compound	case	theory	remark	result
indium zinc oxide (amorphous, 2 In per 1 Zn)	O atom (bonded to 3 In and 1 Zn at 2.10 to 2.20 Å), quenched structure 6, no defects	r2SCAN	such values missed their lab check; a learned potential made the glass	NQCC C_Q for ¹⁷O -2.14 MHz; quadrupolar asymmetry parameter η_Q 0.47
indium gallium oxide (amorphous, 2 In per 1 Ga)	O atom (bonded to 2 In and 2 Ga; 3.86 Å from the defect) at an O vacancy (charge +2; the missing O was bonded to 1 In and 2 Ga; nearest metals Ga at 2.1 Å, Ga at 2.2 Å, In at 2.3 Å, Ga at 3.2 Å and In at 3.5 Å)	HSE06 on r2SCAN geometries	such values missed their lab check; a learned potential made the glass	NQCC C_Q for ¹⁷O -2.18 MHz
amorphous In-Zn oxide (In:Zn = 5:1)	O atom (bonded to 4 In; 3.94 Å from the defect) at interstitial H (charge -1; as a hydroxyl; nearest metals Zn at 2.4 Å, In at 2.6 Å, In at 2.6 Å, In at 2.7 Å and In at 2.9 Å)	HSE06 on r2SCAN geometries	such values missed their lab check; a learned potential made the glass; metals trap two of the electrons, and in HSE06 such forms are almost never as stable as charge +1; includes a lasting rearrangement of the glass	NQCC C_Q for ¹⁷O 2.15 MHz
a-InGaZnO (In:Ga:Zn = 2:1:1)	O atom (bonded to 2 In and 1 Ga; 3.08 Å from the defect) at interstitial H (charge -1; as H on metal; nearest metals In at 1.8 Å, Ga at 1.9 Å, Ga at 2.7 Å, Ga at 3.2 Å and In at 3.2 Å)	LAK on r2SCAN geometries	such values missed their lab check; a learned potential made the glass; the structure isn't a minimum in HSE06; usually not the lowest form at this charge; includes a lasting rearrangement of the glass	NQCC C_Q for ¹⁷O 4.45 MHz
amorphous In-Ga-Zn oxide (In:Ga:Zn = 1:3:6)	O atom (bonded to 1 In, 2 Ga and 1 Zn; 3.32 Å from the defect) at an O vacancy (charge 0; the missing O was bonded to 2 Ga and 2 Zn; nearest metals Ga at 1.5 Å, Zn at 1.6 Å, Zn at 2.3 Å, Ga at 2.7 Å and Ga at 3.5 Å)	r2SCAN	such values missed their lab check; a learned potential made the glass	NQCC C_Q for ¹⁷O -1.36 MHz; quadrupolar asymmetry parameter η_Q 0.40
indium gallium oxide (amorphous, 1 In per 5 Ga)	O atom (bonded to 1 In and 2 Ga; 2.91 Å from the defect) at an O vacancy (charge +2; the missing O was bonded to 3 Ga; nearest metals Ga at 2.2 Å, Ga at 2.3 Å, Ga at 2.3 Å, Ga at 3.4 Å and In at 3.4 Å)	HSE06 on r2SCAN geometries	such values missed their lab check; a learned potential made the glass	NQCC C_Q for ¹⁷O 6.19 MHz
indium zinc oxide (amorphous, 1 In per 2 Zn)	O atom (bonded to 1 In and 3 Zn; 3.32 Å from the defect) at an O vacancy holding two H (charge +2; as one H on metal and a hydroxyl; the missing O was bonded to 2 In and 2 Zn; nearest metals Zn at 1.9 Å, In at 2.4 Å, Zn at 2.7 Å, In at 2.7 Å and Zn at 3.1 Å)	r2SCAN	such values missed their lab check; a learned potential made the glass	NQCC C_Q for ¹⁷O -2.52 MHz; quadrupolar asymmetry parameter η_Q 0.73
gallium zinc oxide (amorphous, 1 Ga per 2 Zn)	O atom (bonded to 2 Ga and 2 Zn; 3.12 Å from the defect) at an O vacancy (charge 0; the missing O was bonded to 2 Ga and 2 Zn; nearest metals Ga at 1.5 Å, Zn at 1.5 Å, Ga at 1.9 Å, Zn at 2.9 Å and Ga at 3.5 Å)	LAK on r2SCAN geometries	such values missed their lab check; a learned potential made the glass	NQCC C_Q for ¹⁷O -2.02 MHz
indium gallium oxide (amorphous, 1 In per 1 Ga)	O atom (bonded to 3 In at 2.15 to 2.29 Å), quenched structure 8, no defects	HSE06 on r2SCAN geometries	such values missed their lab check; a learned potential made the glass	NQCC C_Q for ¹⁷O 3.76 MHz
amorphous In-Ga-Zn oxide (In:Ga:Zn = 2:3:1)	O atom (bonded to 1 In, 1 Ga and 2 Zn; 3.24 Å from the defect) at an O vacancy (charge 0; the missing O was bonded to 1 In, 2 Ga and 1 Zn; nearest metals In at 1.6 Å, Ga at 1.7 Å, Ga at 2.3 Å, Zn at 2.8 Å and Ga at 3.4 Å)	HSE06 on r2SCAN geometries	such values missed their lab check; a learned potential made the glass	NQCC C_Q for ¹⁷O -1.02 MHz
amorphous In-Ga-Zn oxide (In:Ga:Zn = 2:1:3)	O atom (bonded to 3 In; to 3 In and 1 Zn without the defect; 3.37 Å from the defect) at an O vacancy with one H 3.6 Å away (charge -1; as H on metal; the missing O was bonded to 1 In, 2 Ga and 1 Zn; the metals nearest to the vacant site are Ga at 1.3 Å, In at 1.7 Å, Zn at 2.7 Å, Ga at 3.1 Å and Zn at 3.3 Å)	r2SCAN	such values missed their lab check; a learned potential made the glass; metals trap two of the electrons, and in HSE06 such forms are almost never as stable as charge +1	NQCC C_Q for ¹⁷O 3.33 MHz; quadrupolar asymmetry parameter η_Q 0.11
a-InGaZnO (In:Ga:Zn = 4:1:1)	O atom (bonded to 2 In, 1 Ga and 1 Zn; 2.52 Å from the defect) at an O vacancy with one H 3.6 Å away (charge -1; as H on metal; the missing O was bonded to 2 In, 1 Ga and 1 Zn; the metals nearest to the vacant site are Zn at 1.8 Å, In at 1.8 Å, Zn at 2.5 Å, In at 2.7 Å and In at 3.5 Å)	LAK on r2SCAN geometries	such values missed their lab check; a learned potential made the glass; it may ionize in a larger cell; metals trap two of the electrons, and in HSE06 such forms are almost never as stable as charge +1; the sign means little, as η is near 1	NQCC C_Q for ¹⁷O 2.69 MHz
indium gallium oxide (amorphous, 1 In per 2 Ga)	O atom (bonded to 3 In and 1 Ga; 3.70 Å from the defect) at interstitial H (charge -1; as H on metal; nearest metals Ga at 1.7 Å, In at 1.9 Å, Ga at 3.1 Å, Ga at 3.2 Å and In at 3.2 Å)	LAK on r2SCAN geometries	such values missed their lab check; a learned potential made the glass; usually not the lowest form at this charge; includes a lasting rearrangement of the glass	NQCC C_Q for ¹⁷O 1.81 MHz
gallium zinc oxide (amorphous, 2 Ga per 1 Zn)	O atom (bonded to 2 Ga and 1 Zn at 1.82 to 2.11 Å), quenched structure 3, no defects	HSE06 on r2SCAN geometries	such values missed their lab check; a learned potential made the glass	NQCC C_Q for ¹⁷O 5.83 MHz
a-InGaZnO (In:Ga:Zn = 1:4:1)	O atom (bonded to 2 In and 1 Ga at 1.84 to 2.21 Å), quenched structure 6, no defects	HSE06 on r2SCAN geometries	such values missed their lab check; a learned potential made the glass	NQCC C_Q for ¹⁷O 5.00 MHz
gallium zinc oxide (amorphous, 1 Ga per 5 Zn)	O atom (bonded to 1 Ga and 2 Zn; 3.54 Å from the defect) at an O vacancy (charge 0; the missing O was bonded to 4 Zn; nearest metals Zn at 1.6 Å, Zn at 1.7 Å, Zn at 1.9 Å, Zn at 2.4 Å and Zn at 3.1 Å)	HSE06 on r2SCAN geometries	such values missed their lab check; a learned potential made the glass	NQCC C_Q for ¹⁷O 4.75 MHz